Formula, Case, Functional, Remark, Result
short-circuited Rh(001)/Hf0.5Zr0.5O2(001)/Rh(001) capacitor with the film in the ferroelectric Pca2_1 phase, "8 cation planes thick, ordered alloy, fcc Rh strained to fit the film, abrupt single-domain model, polarization counted from cubic fluorite, at the interface that the polarization points toward", r2SCAN+rVV10, not checked against measurements; the electrode is strained by up to 6.2%; an electrode reconstructed, area-normalised count of contacts from film oxygen to electrode rhodium 7.6 per nm²; minimum O(film)–Rh(electrode) interatomic distance d_min 2.12 Å; ⟨d⟩ of O(film)–Rh(electrode) contacts 2.12 Å; area-normalised count of contacts from film zirconium to electrode rhodium 15.1 per nm²; minimum Zr(film)–Rh(electrode) interatomic distance d_min 2.80 Å; ⟨d⟩ of Zr(film)–Rh(electrode) contacts 3.04 Å
short-circuited RhAl/BaTiO3/RhAl (001) heterostructure with Rh-terminated RhAl and with BaTiO3 in the tetragonal P4mm phase, "17 cation planes thick, ending in TiO2, CsCl-type RhAl strained to fit the film, abrupt single-domain model, at the interface that the polarization points toward", r2SCAN+rVV10, not checked against measurements; the electrode is strained by up to 5.7%, area-normalised count of contacts from film oxygen to electrode rhodium 12.7 per nm²; minimum O(film)–Rh(electrode) interatomic distance d_min 2.09 Å; ⟨d⟩ of O(film)–Rh(electrode) contacts 2.09 Å; area-normalised count of contacts from film titanium to electrode rhodium 25.4 per nm²; minimum Ti(film)–Rh(electrode) interatomic distance d_min 2.82 Å; ⟨d⟩ of Ti(film)–Rh(electrode) contacts 2.82 Å